Computed values

cesium mercury bromide (CsHgBr2) [I-42m] by r2SCAN+rVV10 shifted to the HSE06 gap => n(0) 2.17, high-frequency dielectric constant ε∞ 4.71, n at 589 nm 2.34, long-wavelength Δn 0.271, optical anisotropy Δn (589 nm) 0.184, direct absorption onset at α = 1 μm⁻¹ 1.29 eV
potassium vanadium molybdenum fluoride (KVMoF6) [P312] by r2SCAN+U shifted to the HSE06 gap => n(0) 1.48, high-frequency dielectric constant ε∞ 2.20, n at 589 nm 1.50, long-wavelength Δn 0.035, optical anisotropy Δn (589 nm) 0.042, Abbe number (νd) 44
Tl2InGaBr4 [P2/m] by r2SCAN+rVV10 shifted to the HSE06 gap => n(0) 2.34, high-frequency dielectric constant ε∞ 5.46, n at 589 nm 2.57, long-wavelength Δn 0.005, optical anisotropy Δn (589 nm) 0.013, direct absorption onset at α = 1 μm⁻¹ 1.98 eV
Ga11O15N [P1] by r2SCAN shifted to the HSE06 gap => n(0) 1.91, high-frequency dielectric constant ε∞ 3.66, n at 589 nm 1.95, long-wavelength Δn 0.028, optical anisotropy Δn (589 nm) 0.026, Abbe number (νd) 38
MgFe4P4O16 [P-1] by r2SCAN+U shifted to the HSE06 gap => n(0) 1.66, high-frequency dielectric constant ε∞ 2.76, n at 589 nm 1.70, long-wavelength Δn 0.044, optical anisotropy Δn (589 nm) 0.065, direct absorption onset at α = 1 μm⁻¹ 2.64 eV
ordered MgTe0.5Se0.5 [I-42d] by r2SCAN+rVV10 shifted to the HSE06 gap => n(0) 2.20, high-frequency dielectric constant ε∞ 4.85, n at 589 nm 2.32, long-wavelength Δn 0.003, optical anisotropy Δn (589 nm) 0.002, Abbe number (νd) 14
C27H20Br2O3 [P1] by r2SCAN+rVV10 shifted to the HSE06 gap => n(0) 1.78, high-frequency dielectric constant ε∞ 3.18, n at 589 nm 1.83, long-wavelength Δn 0.183, optical anisotropy Δn (589 nm) 0.207, Abbe number (νd) 22
cesium lead yttrium chloride (CsPbYCl6) [P312] by r2SCAN+rVV10 shifted to the HSE06 gap => n(0) 1.72, high-frequency dielectric constant ε∞ 2.94, n at 589 nm 1.75, long-wavelength Δn 0.035, optical anisotropy Δn (589 nm) 0.040, Abbe number (νd) 29
magnesium phosphide (Mg3P2) [Ia-3] by r2SCAN shifted to the HSE06 gap => n(0) 2.55, high-frequency dielectric constant ε∞ 6.52, n at 589 nm 2.76, direct absorption onset at α = 1 μm⁻¹ 3.16 eV, calculated onset–gap separation (E_onset − E_gap) 0.92 eV, direct absorption onset at α = 10 μm⁻¹ 3.63 eV
ordered CsGdSe0.5S1.5 [P3m1] by r2SCAN+rVV10 shifted to the HSE06 gap => n(0) 2.23, high-frequency dielectric constant ε∞ 4.99, n at 589 nm 2.36, long-wavelength Δn 0.068, optical anisotropy Δn (589 nm) 0.094, direct absorption onset at α = 1 μm⁻¹ 3.30 eV
Ac2NHTe [I-4m2] by r2SCAN shifted to the HSE06 gap + spin-orbit coupling => n(0) 2.64, high-frequency dielectric constant ε∞ 6.98, n at 589 nm 2.86, long-wavelength Δn 0.034, optical anisotropy Δn (589 nm) 0.011, direct absorption onset at α = 1 μm⁻¹ 1.98 eV
francium osmium hydride (Fr3OsH7) [Fmm2] by r2SCAN shifted to the HSE06 gap => n(0) 1.94, high-frequency dielectric constant ε∞ 3.76, n at 589 nm 2.00, long-wavelength Δn 0.035, optical anisotropy Δn (589 nm) 0.050, Abbe number (νd) 20
MgNaTeI [P3m1] by r2SCAN+rVV10 shifted to the HSE06 gap => n(0) 2.09, high-frequency dielectric constant ε∞ 4.39, n at 589 nm 2.20, long-wavelength Δn 0.037, optical anisotropy Δn (589 nm) 0.058, Abbe number (νd) 14
bismuth indium gallium selenide (BiIn2GaSe6) [C2/c] by r2SCAN+rVV10 shifted to the HSE06 gap => n(0) 2.89, high-frequency dielectric constant ε∞ 8.37, n at 589 nm 3.44, long-wavelength Δn 0.112, optical anisotropy Δn (589 nm) 0.329, direct absorption onset at α = 1 μm⁻¹ 2.18 eV
OsTlOCl4 [C2/m] by r2SCAN+rVV10 shifted to the HSE06 gap => n(0) 3.16, high-frequency dielectric constant ε∞ 9.98, n at 589 nm 3.90, long-wavelength Δn 1.294, optical anisotropy Δn (589 nm) 3.653, direct absorption onset at α = 1 μm⁻¹ 1.09 eV
anatase-type ZrO2 [I41/amd] by r2SCAN shifted to the HSE06 gap => n(0) 1.96, high-frequency dielectric constant ε∞ 3.83, n at 589 nm 1.99, long-wavelength Δn 0.019, optical anisotropy Δn (589 nm) 0.024, Abbe number (νd) 39; vs experiment: ZrO2 (baddeleyite, P21/c): size of the birefringence = 0.07 (greatest minus least index); ZrO2 (phase not stated): refractive index = 2.19, electronic permittivity = 4.8 (from refractive index squared)